Calculated properties

SnSr6O8 [Fm-3m], electrons in the conduction band by HSE06 + SOC => Seebeck coefficient at 900 K and a carrier concentration of 1e+18 cm⁻³ -520 μV K⁻¹, Seebeck coefficient at 900 K and a carrier concentration of 1e+19 cm⁻³ -323 μV K⁻¹, Seebeck coefficient at 900 K and a carrier concentration of 1e+20 cm⁻³ -144 μV K⁻¹
Al2GeS [I-42d], hole carriers by r2SCAN + SOC => Seebeck coefficient at 900 K and a carrier concentration of 1e+18 cm⁻³ 812 μV K⁻¹, Seebeck coefficient at 900 K and a carrier concentration of 1e+19 cm⁻³ 616 μV K⁻¹, Seebeck coefficient at 900 K and a carrier concentration of 1e+20 cm⁻³ 419 μV K⁻¹, Seebeck coefficient at 900 K and a carrier concentration of 1e+21 cm⁻³ 229 μV K⁻¹
MoNa5O4N [Cmcm], electrons in the conduction band by HSE06 + SOC => Seebeck coefficient at 900 K and a carrier concentration of 1e+18 cm⁻³ -759 μV K⁻¹, Seebeck coefficient at 900 K and a carrier concentration of 1e+19 cm⁻³ -561 μV K⁻¹, Seebeck coefficient at 900 K and a carrier concentration of 1e+20 cm⁻³ -362 μV K⁻¹, Seebeck coefficient at 900 K and a carrier concentration of 1e+21 cm⁻³ -164 μV K⁻¹
W2InRbO8 [P-3m1], hole carriers by HSE06 + SOC => Seebeck coefficient at 900 K and a carrier concentration of 1e+18 cm⁻³ 852 μV K⁻¹, Seebeck coefficient at 900 K and a carrier concentration of 1e+19 cm⁻³ 654 μV K⁻¹, Seebeck coefficient at 900 K and a carrier concentration of 1e+20 cm⁻³ 455 μV K⁻¹, Seebeck coefficient at 900 K and a carrier concentration of 1e+21 cm⁻³ 257 μV K⁻¹
half-Heusler IrNbGe, hole carriers by HSE06 + SOC => Seebeck coefficient at 900 K and a carrier concentration of 1e+18 cm⁻³ 784 μV K⁻¹, Seebeck coefficient at 900 K and a carrier concentration of 1e+19 cm⁻³ 604 μV K⁻¹, Seebeck coefficient at 900 K and a carrier concentration of 1e+20 cm⁻³ 407 μV K⁻¹, Seebeck coefficient at 900 K and a carrier concentration of 1e+21 cm⁻³ 221 μV K⁻¹
Ca2NF [Fd-3m], electrons by HSE06 + SOC => Seebeck coefficient at 900 K and a carrier concentration of 1e+18 cm⁻³ -537 μV K⁻¹, Seebeck coefficient at 900 K and a carrier concentration of 1e+19 cm⁻³ -340 μV K⁻¹, Seebeck coefficient at 900 K and a carrier concentration of 1e+20 cm⁻³ -161 μV K⁻¹
MgPTe3 [C2/m], hole carriers by r2SCAN + SOC (remark: The undoped crystal's own electrons and holes change the coefficient by 10 μV/K or more up to 10¹⁸ per cm³ at 900 K, and the second set's often at heavier doping and lower temperature too. Those values hang on the gap, and on giving electrons and holes the same relaxation time. r2SCAN usually makes a gap too narrow. HSE06 gives these bands a gap of 1.44 eV) => Seebeck coefficient at 900 K and a carrier concentration of 1e+18 cm⁻³ 498 μV K⁻¹, Seebeck coefficient at 900 K and a carrier concentration of 1e+19 cm⁻³ 502 μV K⁻¹, Seebeck coefficient at 900 K and a carrier concentration of 1e+20 cm⁻³ 308 μV K⁻¹, Seebeck coefficient at 900 K and a carrier concentration of 1e+21 cm⁻³ 124 μV K⁻¹
La4N2S3 [C2/m], electrons in the conduction band by r2SCAN + SOC => Seebeck coefficient at 900 K and a carrier concentration of 1e+18 cm⁻³ -669 μV K⁻¹, Seebeck coefficient at 900 K and a carrier concentration of 1e+19 cm⁻³ -471 μV K⁻¹, Seebeck coefficient at 900 K and a carrier concentration of 1e+20 cm⁻³ -273 μV K⁻¹, Seebeck coefficient at 900 K and a carrier concentration of 1e+21 cm⁻³ -83 μV K⁻¹
CrMgO4 [C2/m], electrons in the conduction band by r2SCAN + SOC (remark: The electrons are so heavy that they may hop rather than move in bands, which the calculation assumes) => Seebeck coefficient at 900 K and a carrier concentration of 1e+18 cm⁻³ -832 μV K⁻¹, Seebeck coefficient at 900 K and a carrier concentration of 1e+19 cm⁻³ -634 μV K⁻¹, Seebeck coefficient at 900 K and a carrier concentration of 1e+20 cm⁻³ -435 μV K⁻¹, Seebeck coefficient at 900 K and a carrier concentration of 1e+21 cm⁻³ -237 μV K⁻¹
GaSc3O6 [R-3], electrons in the conduction band by HSE06 + SOC => Seebeck coefficient at 900 K and a carrier concentration of 1e+18 cm⁻³ -823 μV K⁻¹, Seebeck coefficient at 900 K and a carrier concentration of 1e+19 cm⁻³ -625 μV K⁻¹, Seebeck coefficient at 900 K and a carrier concentration of 1e+20 cm⁻³ -427 μV K⁻¹, Seebeck coefficient at 900 K and a carrier concentration of 1e+21 cm⁻³ -230 μV K⁻¹
PdNa2H4 [I4/mmm], electrons in the conduction band by r2SCAN + SOC => Seebeck coefficient at 900 K and a carrier concentration of 1e+18 cm⁻³ -622 μV K⁻¹, Seebeck coefficient at 900 K and a carrier concentration of 1e+19 cm⁻³ -424 μV K⁻¹, Seebeck coefficient at 900 K and a carrier concentration of 1e+20 cm⁻³ -236 μV K⁻¹, Seebeck coefficient at 900 K and a carrier concentration of 1e+21 cm⁻³ -89 μV K⁻¹
Ge4TeSe3 [R3m], electrons in the conduction band by r2SCAN + SOC (remark: The undoped crystal's own electrons and holes change the coefficient by 10 μV/K or more up to 10¹⁸ per cm³ at 300 K, up to 10¹⁹ at 600 K and up to 10²⁰ at 900 K, and the second set's often at heavier doping and lower temperature too. Those values hang on the gap, and on giving electrons and holes the same relaxation time. r2SCAN usually makes a gap too narrow. HSE06 gives these bands a gap of 0.21 eV) => Seebeck coefficient at 900 K and a carrier concentration of 1e+18 cm⁻³ -8 μV K⁻¹, Seebeck coefficient at 900 K and a carrier concentration of 1e+19 cm⁻³ -50 μV K⁻¹, Seebeck coefficient at 900 K and a carrier concentration of 1e+20 cm⁻³ -171 μV K⁻¹, Seebeck coefficient at 900 K and a carrier concentration of 1e+21 cm⁻³ -97 μV K⁻¹
TaLi5O5 [C2/m], electrons in the conduction band by r2SCAN + SOC => Seebeck coefficient at 900 K and a carrier concentration of 1e+18 cm⁻³ -772 μV K⁻¹, Seebeck coefficient at 900 K and a carrier concentration of 1e+19 cm⁻³ -573 μV K⁻¹, Seebeck coefficient at 900 K and a carrier concentration of 1e+20 cm⁻³ -375 μV K⁻¹, Seebeck coefficient at 900 K and a carrier concentration of 1e+21 cm⁻³ -181 μV K⁻¹
Ir5Sc2SiB2 [P4/mbm], hole carriers by r2SCAN + SOC (remark: The undoped crystal's own electrons and holes change the coefficient by 10 μV/K or more up to 10²¹ per cm³ at 300 K, up to 10²¹ at 600 K and up to 10²¹ at 900 K, and the second set's often at heavier doping and lower temperature too. Those values, of which some even have their sign reversed, hang on the overlap, and on giving electrons and holes the same relaxation time. r2SCAN can close a real gap. HSE06 gives these bands no gap) => Seebeck coefficient at 900 K and a carrier concentration of 1e+18 cm⁻³ -53 μV K⁻¹, Seebeck coefficient at 900 K and a carrier concentration of 1e+19 cm⁻³ -53 μV K⁻¹, Seebeck coefficient at 900 K and a carrier concentration of 1e+20 cm⁻³ -54 μV K⁻¹, Seebeck coefficient at 900 K and a carrier concentration of 1e+21 cm⁻³ -63 μV K⁻¹
Cs2HgF4 [I4/mmm], electrons by r2SCAN + SOC => Seebeck coefficient at 900 K and a carrier concentration of 1e+18 cm⁻³ -584 μV K⁻¹, Seebeck coefficient at 900 K and a carrier concentration of 1e+19 cm⁻³ -387 μV K⁻¹, Seebeck coefficient at 900 K and a carrier concentration of 1e+20 cm⁻³ -200 μV K⁻¹, Seebeck coefficient at 900 K and a carrier concentration of 1e+21 cm⁻³ -65 μV K⁻¹
Hf2SeS3 [P-3m1], hole carriers by HSE06 + SOC => Seebeck coefficient at 900 K and a carrier concentration of 1e+18 cm⁻³ 691 μV K⁻¹, Seebeck coefficient at 900 K and a carrier concentration of 1e+19 cm⁻³ 493 μV K⁻¹, Seebeck coefficient at 900 K and a carrier concentration of 1e+20 cm⁻³ 297 μV K⁻¹, Seebeck coefficient at 900 K and a carrier concentration of 1e+21 cm⁻³ 115 μV K⁻¹
AlInZnSe4 [I-4], hole carriers by r2SCAN + SOC => Seebeck coefficient at 900 K and a carrier concentration of 1e+18 cm⁻³ 736 μV K⁻¹, Seebeck coefficient at 900 K and a carrier concentration of 1e+19 cm⁻³ 539 μV K⁻¹, Seebeck coefficient at 900 K and a carrier concentration of 1e+20 cm⁻³ 345 μV K⁻¹, Seebeck coefficient at 900 K and a carrier concentration of 1e+21 cm⁻³ 174 μV K⁻¹
Ag2S [Cmcm], electrons in the conduction band by HSE06 + SOC => Seebeck coefficient at 900 K and a carrier concentration of 1e+18 cm⁻³ -578 μV K⁻¹, Seebeck coefficient at 900 K and a carrier concentration of 1e+19 cm⁻³ -382 μV K⁻¹, Seebeck coefficient at 900 K and a carrier concentration of 1e+20 cm⁻³ -206 μV K⁻¹, Seebeck coefficient at 900 K and a carrier concentration of 1e+21 cm⁻³ -103 μV K⁻¹
Sn2SeS3 [Cm], holes by HSE06 + SOC => Seebeck coefficient at 900 K and a carrier concentration of 1e+18 cm⁻³ 753 μV K⁻¹, Seebeck coefficient at 900 K and a carrier concentration of 1e+19 cm⁻³ 554 μV K⁻¹, Seebeck coefficient at 900 K and a carrier concentration of 1e+20 cm⁻³ 358 μV K⁻¹, Seebeck coefficient at 900 K and a carrier concentration of 1e+21 cm⁻³ 174 μV K⁻¹
Cd2SeS [P-4m2], electrons by HSE06 + SOC => Seebeck coefficient at 900 K and a carrier concentration of 1e+18 cm⁻³ -391 μV K⁻¹, Seebeck coefficient at 900 K and a carrier concentration of 1e+19 cm⁻³ -203 μV K⁻¹, Seebeck coefficient at 900 K and a carrier concentration of 1e+20 cm⁻³ -71 μV K⁻¹
Sn2Zn2Sb3P [C2], hole carriers by r2SCAN + SOC (remark: The undoped crystal's own electrons and holes change the coefficient by 10 μV/K or more up to 10¹⁹ per cm³ at 600 K and up to 10¹⁹ at 900 K, and the second set's often at heavier doping and lower temperature too. Those values, of which some even have their sign reversed, hang on the gap, and on giving electrons and holes the same relaxation time. r2SCAN usually makes a gap too narrow. HSE06 gives these bands a gap of 0.55 eV) => Seebeck coefficient at 900 K and a carrier concentration of 1e+18 cm⁻³ -64 μV K⁻¹, Seebeck coefficient at 900 K and a carrier concentration of 1e+19 cm⁻³ 101 μV K⁻¹, Seebeck coefficient at 900 K and a carrier concentration of 1e+20 cm⁻³ 188 μV K⁻¹, Seebeck coefficient at 900 K and a carrier concentration of 1e+21 cm⁻³ 84 μV K⁻¹
Ca2PO3N [Pnma], hole carriers by r2SCAN + SOC => Seebeck coefficient at 900 K and a carrier concentration of 1e+18 cm⁻³ 739 μV K⁻¹, Seebeck coefficient at 900 K and a carrier concentration of 1e+19 cm⁻³ 541 μV K⁻¹, Seebeck coefficient at 900 K and a carrier concentration of 1e+20 cm⁻³ 344 μV K⁻¹, Seebeck coefficient at 900 K and a carrier concentration of 1e+21 cm⁻³ 162 μV K⁻¹
Bi2Ca2Sr2Se [I4/mmm], electrons in the conduction band by r2SCAN + SOC (remark: The undoped crystal's own electrons and holes change the coefficient by 10 μV/K or more up to 10¹⁸ per cm³ at 900 K, and the second set's often at heavier doping and lower temperature too. Those values hang on the gap, and on giving electrons and holes the same relaxation time. r2SCAN usually makes a gap too narrow. HSE06 gives these bands a gap of 0.48 eV) => Seebeck coefficient at 900 K and a carrier concentration of 1e+18 cm⁻³ -246 μV K⁻¹, Seebeck coefficient at 900 K and a carrier concentration of 1e+19 cm⁻³ -353 μV K⁻¹, Seebeck coefficient at 900 K and a carrier concentration of 1e+20 cm⁻³ -196 μV K⁻¹, Seebeck coefficient at 900 K and a carrier concentration of 1e+21 cm⁻³ -98 μV K⁻¹
HgAg2SiSe2S2 [Fmm2], hole carriers by r2SCAN + SOC (remark: The undoped crystal's own electrons and holes change the coefficient by 10 μV/K or more up to 10¹⁸ per cm³ at 600 K and up to 10¹⁹ at 900 K, and the second set's often at heavier doping and lower temperature too. Those values, of which some even have their sign reversed, hang on the gap, and on giving electrons and holes the same relaxation time. r2SCAN usually makes a gap too narrow. HSE06 gives these bands a gap of 1.08 eV) => Seebeck coefficient at 900 K and a carrier concentration of 1e+18 cm⁻³ -158 μV K⁻¹, Seebeck coefficient at 900 K and a carrier concentration of 1e+19 cm⁻³ 221 μV K⁻¹, Seebeck coefficient at 900 K and a carrier concentration of 1e+20 cm⁻³ 300 μV K⁻¹, Seebeck coefficient at 900 K and a carrier concentration of 1e+21 cm⁻³ 136 μV K⁻¹
ZrTi2N4 [Cmcm], holes by r2SCAN + SOC (remark: The undoped crystal's own electrons and holes change the coefficient by 10 μV/K or more up to 10²¹ per cm³ at 300 K, up to 10²¹ at 600 K and up to 10²¹ at 900 K, and the second set's often at heavier doping and lower temperature too. Those values hang on the overlap, and on giving electrons and holes the same relaxation time. r2SCAN can close a real gap. HSE06 gives these bands no gap) => Seebeck coefficient at 900 K and a carrier concentration of 1e+18 cm⁻³ 5 μV K⁻¹, Seebeck coefficient at 900 K and a carrier concentration of 1e+19 cm⁻³ 5 μV K⁻¹, Seebeck coefficient at 900 K and a carrier concentration of 1e+20 cm⁻³ 9 μV K⁻¹, Seebeck coefficient at 900 K and a carrier concentration of 1e+21 cm⁻³ 43 μV K⁻¹
Ba2CaMoO6 [Fm-3m], electrons by HSE06 + SOC => Seebeck coefficient at 900 K and a carrier concentration of 1e+18 cm⁻³ -738 μV K⁻¹, Seebeck coefficient at 900 K and a carrier concentration of 1e+19 cm⁻³ -540 μV K⁻¹, Seebeck coefficient at 900 K and a carrier concentration of 1e+20 cm⁻³ -343 μV K⁻¹, Seebeck coefficient at 900 K and a carrier concentration of 1e+21 cm⁻³ -158 μV K⁻¹
zinc-blende GaAs [F-43m], electrons by HSE06 + SOC => Seebeck coefficient at 900 K and a carrier concentration of 1e+18 cm⁻³ -370 μV K⁻¹, Seebeck coefficient at 900 K and a carrier concentration of 1e+19 cm⁻³ -231 μV K⁻¹, Seebeck coefficient at 900 K and a carrier concentration of 1e+20 cm⁻³ -179 μV K⁻¹
SrYGa3O7 [Cmm2], electrons by r2SCAN + SOC => Seebeck coefficient at 900 K and a carrier concentration of 1e+18 cm⁻³ -519 μV K⁻¹, Seebeck coefficient at 900 K and a carrier concentration of 1e+19 cm⁻³ -322 μV K⁻¹, Seebeck coefficient at 900 K and a carrier concentration of 1e+20 cm⁻³ -144 μV K⁻¹
CsIO3 [R3m], hole carriers by HSE06 + SOC => Seebeck coefficient at 900 K and a carrier concentration of 1e+18 cm⁻³ 654 μV K⁻¹, Seebeck coefficient at 900 K and a carrier concentration of 1e+19 cm⁻³ 457 μV K⁻¹, Seebeck coefficient at 900 K and a carrier concentration of 1e+20 cm⁻³ 264 μV K⁻¹, Seebeck coefficient at 900 K and a carrier concentration of 1e+21 cm⁻³ 111 μV K⁻¹
SnAgEr [P63mc], electrons in the conduction band by HSE06 => Seebeck coefficient at 900 K and a carrier concentration of 1e+18 cm⁻³ -27 μV K⁻¹, Seebeck coefficient at 900 K and a carrier concentration of 1e+19 cm⁻³ -27 μV K⁻¹, Seebeck coefficient at 900 K and a carrier concentration of 1e+20 cm⁻³ -28 μV K⁻¹, Seebeck coefficient at 900 K and a carrier concentration of 1e+21 cm⁻³ -32 μV K⁻¹
PtCs2 [P63/mmc], hole carriers by r2SCAN + SOC (remark: The undoped crystal's own electrons and holes change the coefficient by 10 μV/K or more up to 10¹⁸ per cm³ at 900 K, and the second set's often at heavier doping and lower temperature too. Those values hang on the gap, and on giving electrons and holes the same relaxation time. HSE06 gives these bands a gap of 2.17 eV; The holes are so heavy that they may hop rather than move in bands, which the calculation assumes) => Seebeck coefficient at 900 K and a carrier concentration of 1e+18 cm⁻³ 506 μV K⁻¹, Seebeck coefficient at 900 K and a carrier concentration of 1e+19 cm⁻³ 703 μV K⁻¹, Seebeck coefficient at 900 K and a carrier concentration of 1e+20 cm⁻³ 509 μV K⁻¹, Seebeck coefficient at 900 K and a carrier concentration of 1e+21 cm⁻³ 311 μV K⁻¹
2H-SnS2, hole carriers by HSE06 + SOC => Seebeck coefficient at 900 K and a carrier concentration of 1e+21 cm⁻³ 274 μV K⁻¹